Computed values

r2SCAN+rVV10 predicts that the 237Np Mössbauer spectrum of YAgNpS$_{4}$ (Imma) has an isomer shift against NpAl2 (Np) of -3 mm/s.

r2SCAN meta-GGA predicts that the 237Np Mössbauer spectrum of K$_{2}$Rh$_{2}$NpS$_{6}$ (C2/m) has an isomer shift against NpAl2 (Np) of -5 mm/s.

r2SCAN+rVV10 predicts that the 237Np Mössbauer spectrum of Sr$_{2}$NpS$_{4}$ (Pbam) has an isomer shift against NpAl2 (Np) of -3 mm/s.